DFT results

Calculations on the reaction Ga-O + NH3 → Ga-NH2 + H-O of one molecule with one Ga-O bond in a-Ga₂O₃ (in the product state for one representative 1.84 Å Ga–O bond, attacked Ga initially coordinated by 4 O, leaving O by 3 Ga at 114° and 114° to that bond) with r²SCAN+rVV10 (remark: a learned potential made the glass; other bonds change too; the attacked bond doesn't fully break) yield a Ga–O distance for the scissile bond (attacked to departing atom) of 1.97 Å, a Ga–N_mol distance at the attacked Ga of 2.04 Å, a distance of the transferred hydrogen atom from the molecule's nitrogen atom of 2.63 Å and an O(leaving)–H(transferred) distance of 0.97 Å.